We ran PBEsol on monoclinic Rb5Cs3O4 in Cm and found that its average distance from Cs to its 3 nearest neighbors is 2.812 angstrom and its average distance from Rb to its 3 nearest neighbors is 2.730 angstrom.